Relaxed structures from a DFT study of Ca on Zr's site next to a vacancy of O in ZrO2 (P21/c); on the O site with 3 Zr at a mean 2.09 Å

They can include metastable forms, forms that only their symmetry keeps from distorting, and reference structures, such as a clean host or a free molecule. Many lattices were held, and may come from another functional. Learned potentials proposed many of the starting structures, and made any amorphous part.

A supercell with the defect (1 Ca, 95 O and 47 Zr atoms, charge +1, net moment 1 μB), relaxed in HSE06:
143
Lattice="-4.2917 -10.4497 -5.2508 4.2917 -10.4497 5.2508 -11.1685 5.2249 5.2802" pbc="T T T"
Zr -3.377 -10.223 -3.743
O -4.962 -9.125 -2.735
O -4.521 -11.797 -2.47
O -4.494 -6.593 -2.507
O -7.735 -9.508 -1.912
O -2.614 -9.536 -1.852
O -2.594 -4.241 -1.857
O -2.637 -14.81 -1.807
Zr -6.055 -10.661 -1.519
Zr -6.082 -5.5 -1.545
Zr -3.83 -13.288 -1.082
Zr -8.976 -8.067 -1.09
Zr -3.809 -8.061 -1.092
O -2.081 -17.51 -0.889
O -2.131 -12.169 -0.79
O -7.268 -12.132 -0.784
O -12.404 -6.941 -0.771
O -7.269 -6.949 -0.775
O -2.11 -6.907 -0.745
O -5.388 -14.421 -0.104
O -0.231 -14.385 -0.136
O -10.531 -9.183 -0.101
O -5.351 -9.189 -0.11
O -0.242 -9.189 -0.119
O -10.519 -3.953 -0.097
O -5.42 -3.986 -0.127
O -0.252 -3.944 -0.124
O -0.111 -19.519 -0.025
O -4.927 -11.725 0.146
O -10.071 -6.499 0.14
O -4.932 -6.511 0.12
O -3.064 -13.96 0.815
O -8.174 -8.775 0.767
O -2.995 -8.753 0.798
O -3.049 -3.553 0.754
O -13.269 -3.543 0.811
O -8.201 -3.509 0.811
Zr -1.295 -18.114 1.074
Zr -1.363 -12.871 1.086
Zr -6.5 -12.834 1.115
Zr -11.642 -7.622 1.115
Zr -6.495 -7.621 1.113
Zr -1.327 -7.591 1.088
Zr -11.635 -2.39 1.138
Zr -6.518 -2.385 1.129
Zr -1.298 -2.425 1.15
Zr 0.892 -10.36 1.38
Zr 0.918 -15.442 1.511
Zr -9.395 -10.234 1.543
Zr -4.228 -10.231 1.538
Zr -4.261 -5.007 1.519
Zr 0.933 -4.996 1.523
Zr -4.259 0.21 1.519
Zr -4.258 -15.445 1.567
Zr -9.401 -5.011 1.551
O -2.571 -16.637 1.806
O -2.499 -11.319 1.837
O -2.561 -6.139 1.846
O -2.558 -0.95 1.799
O -7.69 -11.363 1.871
O -12.843 -6.135 1.861
O -7.698 -6.143 1.861
O -7.7 -0.891 1.854
O -0.687 -14.38 2.494
O -5.807 -14.314 2.53
O -10.964 -9.112 2.526
O -5.781 -9.104 2.518
O -10.955 -3.885 2.54
O -5.817 -3.875 2.505
O -0.656 -3.883 2.52
O -5.816 1.34 2.53
O -0.213 -11.845 2.719
O -0.269 -9.172 2.668
O -0.261 -6.55 2.75
O -5.358 -17.019 2.764
O -5.337 -11.776 2.773
O -10.494 -11.744 2.781
O -10.51 -6.572 2.756
O -5.356 -6.566 2.752
O -10.514 -1.346 2.791
O -5.365 -1.329 2.755
O -8.612 -14.767 3.439
O -3.477 -14.788 3.42
O -8.595 -9.513 3.4
O -3.419 -9.517 3.417
O -3.484 -4.298 3.394
O -8.646 0.9 3.442
O -8.638 -4.326 3.452
Zr -12.066 -10.665 3.743
Zr -6.905 -10.66 3.748
Zr -1.756 -10.685 3.74
Zr -12.098 -5.454 3.715
Zr -6.917 -5.442 3.744
Zr -1.824 -5.417 3.724
Zr -6.944 -0.217 3.747
Zr -6.923 -15.888 3.756
Zr -12.07 -0.204 3.751
Zr 0.365 -13.359 4.149
Zr -9.788 -13.263 4.176
Zr -4.679 -13.28 4.172
Zr -9.811 -8.072 4.155
Zr -4.68 -8.048 4.161
Zr -9.825 -2.838 4.189
Zr -4.687 -2.817 4.163
Zr -9.845 2.425 4.162
Zr 0.361 -7.892 4.265
O -2.954 -12.164 4.464
O -8.115 -12.115 4.515
O -8.151 -6.89 4.522
O -2.966 -6.928 4.487
O -8.127 -1.731 4.484
O 1.968 -11.997 4.602
O -6.241 -9.166 5.147
O -6.241 -3.947 5.13
O -1.128 -9.166 5.177
O -10.975 -6.516 5.341
O -10.973 -11.677 5.398
O -5.772 -11.715 5.399
O -0.642 -11.731 5.369
O -5.793 -6.482 5.357
O -0.638 -6.504 5.39
O -10.934 -1.268 5.413
O -5.788 -1.268 5.386
O -10.92 3.879 5.475
O 1.33 -8.902 5.835
O -9.052 -8.759 6.035
O -3.893 -3.513 6.027
O -3.931 -8.726 6.068
O -9.058 1.704 6.072
O -9.061 -3.553 6.151
Zr -7.354 -7.584 6.393
Zr -2.253 -7.624 6.402
Zr -7.338 -2.388 6.381
Zr -5.126 -10.22 6.805
Zr -5.109 -4.999 6.794
O -8.574 -11.365 7.149
O -3.375 -6.092 7.1
O -8.541 -0.886 7.101
O -8.665 -6.172 7.173
O -6.58 -3.785 7.741
O -6.703 -9.126 7.78
O -6.12 -6.626 7.933
Ca -7.653 -5.347 9.027
